Simulation summary

| Compound | Case | Theory | Remark | Result |
|---|---|---|---|---|
| rutile TiO2 supercell (8 formula units) containing 1 oxygen vacancy and 2 Al substituting for Ti | lowest arrangement found, (110) film strained 50% of the way to the lattice of SnO2, space group Cm, the ideal rutile cell's axes a ≤ b, single domain at 0 K and fixed strain | LDA | the same calculation in r2SCAN+rVV10 missed its lab check; functionals disagree on whether it's polar; the field probably drives it into or near another form; the cell is polar, so this may be a frozen ferroelectric's response; undoped rutile TiO2 comes out much too soft | ΔD/(ε0 ΔE) normal to the film between E = ±1 MV/cm 105; change in out-of-plane polarization from 0 to 1 MV/cm, for the stiffer sign of the field 4.47 μC/cm²; volumetric energy storage density (ESD) at 1 MV/cm across the film thickness in the stiffer bias polarity 2.04 J/cm³ |
| perovskite-type SrTiO3 | (111) film clamped to the lattice of CaRuO3, space group P-1, pseudocubic axes a ≤ b ≤ c, single domain at 0 K and fixed strain | r2SCAN+rVV10 with PBEsol's Born charges and ε∞ | this method missed its lab check; omits the quantum motion that keeps real SrTiO3 non-polar | ΔD/(ε0 ΔE) normal to the film between E = ±1 MV/cm 222; out-of-plane ΔP at 1 MV/cm 19.55 μC/cm²; stored energy density at an out-of-plane field of 1 MV/cm 7.36 J/cm³ |
| perovskite SrHfO3 with 4 Ba for Sr in 8 formula units | one quasi-random cell, stress-free, space group Pmm2, pseudocubic axes a ≤ b ≤ c, single domain at 0 K and fixed strain | r2SCAN+rVV10 with PBEsol's Born charges and ε∞ | not checked against measurements | b-axis relative permittivity between −1 and +1 MV/cm 36.4; induced dielectric polarization P_ind (E ∥ b, 1 MV/cm) 3.13 μC/cm²; energy storage density at 1 MV/cm along b 1.57 J/cm³ |
| perovskite-type CaSnO3 | stress-free Pnma structure, pseudocubic axes a ≤ b ≤ c, single domain, 0 K, constant strain | PBEsol | not checked against measurements | ΔD/(ε0 ΔE) along a between E = ±1 MV/cm 25.5; change in a-axis polarization from 0 to 1 MV/cm 2.17 μC/cm²; stored energy density at 1 MV/cm along a 1.09 J/cm³ |
| rutile TiO2 | (101) film strained 50% of the way to the lattice of MoO2, space group P1, the ideal rutile cell's axes, single domain at 0 K and fixed strain | LDA | the same calculation in r2SCAN+rVV10 missed its lab check; its symmetry isn't settled; undoped rutile TiO2 comes out much too soft | ΔD/(ε0 ΔE) normal to the film between E = ±1 MV/cm 321; change in out-of-plane polarization from 0 to 1 MV/cm, for the stiffer sign of the field 28.14 μC/cm²; volumetric energy storage density (ESD) at 1 MV/cm across the film thickness in the stiffer bias polarity 10.91 J/cm³ |
| TiO2:Sn (rutile, 1 Sn_Ti in 8 f.u.) | fully strained epitaxial (101) film on MoO2, P1 phase, ideal rutile axes, monodomain, T = 0 K, fixed strain | r2SCAN+rVV10 with PBEsol's Born charges and ε∞ | this method missed its lab check; for one orientation of the dopants; the cell is polar, so this may be a frozen ferroelectric's response; undoped rutile TiO2 comes out much too soft | ΔD/(ε0 ΔE) normal to the film between E = ±1 MV/cm 120; change in out-of-plane polarization from 0 to 1 MV/cm, for the stiffer sign of the field 10.26 μC/cm²; volumetric energy storage density (ESD) at 1 MV/cm across the film thickness in the stiffer bias polarity 5.06 J/cm³ |
| BaTiO3 (perovskite, 8 f.u. cell, 1 Sn in place of Ti) | monodomain R3m crystal, stress-free lattice, a ≤ b ≤ c in the pseudocubic frame, fixed-strain values at 0 K | LDA | the same calculation in r2SCAN+rVV10 missed its lab check; seems to include a switch that may be irreversible; the cell is polar, so this may be a frozen ferroelectric's response | dielectric constant along c between fields of ±1 MV/cm 218; dielectric polarization induced by a c-axis bias of 1 MV/cm of the stiffer polarity 4.30 μC/cm²; Wst at 1 MV/cm (along c, stiffer sense) 2.01 J/cm³; electric polarisation induced by a 1 MV/cm field in the more polarisable sense of the c axis 34.07 μC/cm²; stored energy density W at E = 1 MV/cm (E ∥ c, softer sense) 2.72 J/cm³ |
| rutile TiO2 supercell (8 formula units) containing 1 oxygen vacancy and 2 Y substituting for Ti | configuration: lowest energy found, film: (110) pseudomorphic on RuO2, space group: Cm, axes: ideal rutile with a ≤ b, single domain, 0 K, fixed strain | PBEsol | the same calculation in r2SCAN+rVV10 missed its lab check; the rutile cell is partly reconstructed; for one orientation of the dopants; the cell is polar, so this may be a frozen ferroelectric's response; undoped rutile TiO2 comes out much too soft | ΔD/(ε0 ΔE) normal to the film between E = ±1 MV/cm 12.8; change in out-of-plane polarization from 0 to 1 MV/cm, for the stiffer sign of the field 1.04 μC/cm²; volumetric energy storage density (ESD) at 1 MV/cm across the film thickness in the stiffer bias polarity 0.52 J/cm³ |
| anatase TiO2 with 1 Zn for Ti and 1 O vacancy in 16 formula units | lowest arrangement found, stress-free, space group Pm, the ideal anatase cell's axes a ≤ b, single domain at 0 K and fixed strain | r2SCAN+rVV10 with PBEsol's Born charges and ε∞ | this method missed its lab check; the cell is polar, so this may be a frozen ferroelectric's response | b-axis relative permittivity between −1 and +1 MV/cm 54.5; induced polarisation along the b axis at 1 MV/cm, in the stiffer sense 4.70 μC/cm²; b-axis energy storage density (ESD) at 1 MV/cm in the stiffer sense 2.31 J/cm³; induced polarization along b at 1 MV/cm for the field polarity with the larger response 4.78 μC/cm²; dielectric energy density at 1 MV/cm applied in the more easily polarised sense of the b axis 2.38 J/cm³ |
| SrTiO3 (perovskite, 4 f.u. cell, 1 Hf in place of Ti) | (110) epi film, biaxial strain 0%, SG P1, pc axes a ≤ b, single domain, 0 K, const. strain | PBEsol | the same calculation in r2SCAN+rVV10 missed its lab check; for one orientation of the dopants; seems to include a switch that may be irreversible; the cell is polar, so this may be a frozen ferroelectric's response; omits the quantum motion that keeps real SrTiO3 non-polar | ΔD/(ε0 ΔE) normal to the film between E = ±1 MV/cm 232; change in out-of-plane polarization from 0 to 1 MV/cm, for the stiffer sign of the field 5.88 μC/cm²; volumetric energy storage density (ESD) at 1 MV/cm across the film thickness in the stiffer bias polarity 2.75 J/cm³ |
| Y-substituted anatase TiO2 with 2 Y on the Ti sublattice and 1 vacancy on the O sublattice per 12 f.u. | energetically most favorable arrangement found, stress-free cell (P1), referred to ideal anatase axes with a ≤ b, mechanically clamped single-domain response at 0 K | r2SCAN+rVV10 with PBEsol's Born charges and ε∞ | this method missed its lab check; the field probably drives it into or near another form; the cell is polar, so this may be a frozen ferroelectric's response | ΔD/(ε0 ΔE) along a between E = ±1 MV/cm 58.1; field-induced polarization along a at 1 MV/cm (stiffer sense) 3.68 μC/cm²; energy stored per unit volume at 1 MV/cm along a, in the less easily polarised sense 1.79 J/cm³; electric-field-induced polarisation at 1 MV/cm along the softer of the ±a directions 6.43 μC/cm²; dielectric energy density under 1 MV/cm applied in the more polarizable sense along a 3.79 J/cm³ |
| perovskite BaZrO3 | (110) film at -2% biaxial strain, space group Imma, pseudocubic axes a ≤ b, single domain at 0 K and fixed strain | r2SCAN+rVV10 with PBEsol's Born charges and ε∞ | not checked against measurements | ΔD/(ε0 ΔE) normal to the film between E = ±1 MV/cm 43.2; out-of-plane ΔP at 1 MV/cm 3.73 μC/cm²; stored energy density at an out-of-plane field of 1 MV/cm 1.83 J/cm³ |